DFT results

monoclinic Ni₂NbSc (space group Pm, #6), uniaxially strained by +1.2% along [100] by PET-OMat-S (machine-learned potential) => volume 15.4 Å³ per atom